First-principles data

r2SCAN+U run on Cu3SnBr2F6 (C2/m) finished: net moment = 0.08 μB per atom
DFT (r2SCAN) run on ScZrCoPt (F-43m) finished: net moment = 0.00 μB per atom
r2SCAN+rVV10 run on Cs2YPaSe4 (P2/m) finished: net moment = 0.00 μB per atom
r2SCAN+U run on BaCoO2Cl (Cmcm) finished: net moment = 0.00 μB per atom
r2SCAN+rVV10 run on UO2Br (Cmcm) finished: net moment = 0.00 μB per atom
DFT (r2SCAN) run on HfFeGe (P4/nmm) finished: net moment = 0.85 μB per atom
DFT (r2SCAN) run on AmPdH3 (Pm-3m) finished: net moment = 1.39 μB per atom
DFT (r2SCAN) run on Ni5PdSe8 (F-43m) finished: net moment = 0.07 μB per atom
DFT (r2SCAN) run on La2Y6Mg (Pnnm) finished: net moment = 0.00 μB per atom
DFT (r2SCAN) run on VRhPt2 (Ama2) finished: net moment = 0.04 μB per atom
DFT (r2SCAN) run on Sr3IrAg (C2/m) finished: net moment = 0.04 μB per atom
r2SCAN+U+rVV10 run on ordered Ba0.5Ca0.5MnCl4 (P-3) finished: net moment = 0.00 μB per atom
r2SCAN+U run on CaAgCuF6 (P-1) finished: net moment = 0.00 μB per atom
r2SCAN+rVV10 run on MnGeON (P4/nmm) finished: net moment = 0.00 μB per atom
DFT (r2SCAN) run on TaVAl (Amm2) finished: net moment = 0.00 μB per atom
DFT (r2SCAN) run on Co2PtSi2 (P4/mbm) finished: net moment = 0.00 μB per atom
DFT (r2SCAN) run on Cr6RuIr5 (Immm) finished: net moment = 0.00 μB per atom
DFT (r2SCAN) run on Sc5MnPt6 (Immm) finished: net moment = 0.00 μB per atom
DFT (r2SCAN) run on Ni6Cu5Sn (Cmmm) finished: net moment = 0.04 μB per atom
r2SCAN+rVV10 run on Rb3U2NpSe6 (C2/m) finished: net moment = 0.00 μB per atom
DFT (r2SCAN) run on Ti10VBi5 (I422) finished: net moment = 0.00 μB per atom
DFT (r2SCAN) run on CrFeB (Pnma) finished: net moment = 0.95 μB per atom
DFT (r2SCAN) run on Ba5In2Sb (I4/mcm) finished: net moment = 0.27 μB per atom
DFT (r2SCAN) run on Th2Fe2Sn2C (C2/m) finished: net moment = 0.00 μB per atom
DFT (r2SCAN) run on Mn2FeRh9 (P4/mmm) finished: net moment = 0.00 μB per atom
r2SCAN+U run on AcMnAsO6 (P312) finished: net moment = 0.00 μB per atom
DFT (r2SCAN) run on Ca3MoN3 (Cmcm) finished: net moment = 0.00 μB per atom
DFT (r2SCAN) run on Cs2KPbF8 (P2/m) finished: net moment = 0.08 μB per atom
DFT (r2SCAN) run on Zr3Co2Zn9 (Immm) finished: net moment = 0.15 μB per atom
DFT (r2SCAN) run on Zr6PdIn2 (P-62m) finished: net moment = 0.00 μB per atom
DFT (r2SCAN) run on La2Mn2Zn15 (R-3m) finished: net moment = 0.00 μB per atom
r2SCAN+U run on NaV3(PO4)3 (Ima2) finished: net moment = 0.00 μB per atom